With r2SCAN shifted to the HSE06 gap, we obtain for tetragonal Y2GeWO8 (I-4) an absorption threshold for vertical transitions at α = 1 μm⁻¹ of 4.83 eV, a calculated E_onset − E_g of 0.23 eV, an absorption threshold for vertical transitions at α = 10 μm⁻¹ of 4.88 eV, a direct optical absorption coefficient α at λ = 589 nm of 0.00 per μm and a theoretical maximum power conversion efficiency of a 0.5 μm thick solar cell from direct absorption of 0.0 %.

With r2SCAN shifted to the HSE06 gap, we obtain for hexagonal K3SmGa3B12S12I (P6_322) (remark: 4f levels left out) an absorption threshold for vertical transitions at α = 1 μm⁻¹ of 3.58 eV, a calculated E_onset − E_g of 0.14 eV, an absorption threshold for vertical transitions at α = 10 μm⁻¹ of 4.81 eV, a direct optical absorption coefficient α at λ = 589 nm of 0.00 per μm and a theoretical maximum power conversion efficiency of a 0.5 μm thick solar cell from direct absorption of 1.1 %.